First-principles data

HSE06 run on LiVSiS3 (P-31m) finished: theoretical least direct gap = 3.63 eV
HSE06 run on Cr2Te4O11 (P21/c) finished: theoretical band gap = 3.67 eV
r2SCAN run on Cu2NiSi (P4/nmm) finished: shear modulus = 38 GPa, Young's modulus = 108 GPa
r²SCAN+rVV10 run on Li3I2Br (Cmc21), (100) surface finished: surface energy = 0.22 J/m2